First-principles data

Task: estimate the HSE result for the iron interstitial (Fe_i) in GaN (gallium nitride) (charge +2, spin 2, about Cs symmetry, nucleus: Ga with 4 N at 1.89 to 2.06 Å and 1 Fe at 2.52 Å, 2.52 Å from the atom with the most spin, mean of 2 alike) (remark: the isotropic part lacks core polarization).
Answer: principal ⁶⁹Ga hyperfine value (smallest in size) -8.47 MHz, principal ⁶⁹Ga hyperfine value (middle in size) -9.79 MHz and principal ⁶⁹Ga hyperfine value (largest in size) -11.0 MHz